Computed values

Q: What does r2SCAN+SOC give for C17H19IN2O [#2]?
A: The VB spin splitting is 0.00 meV, the valence-band linear Rashba/Dresselhaus spin-splitting coefficient is 0.00 eV Å, the spin splitting ΔCB is 0.00 meV and the conduction-band spin-splitting constant α is 0.00 eV Å.

Q: What does r2SCAN+SOC give for C4H7ON [P-1]?
A: The VB spin splitting is 0.00 meV, the valence-band linear Rashba/Dresselhaus spin-splitting coefficient is 0.00 eV Å, the spin splitting ΔCB is 0.00 meV and the conduction-band spin-splitting constant α is 0.00 eV Å.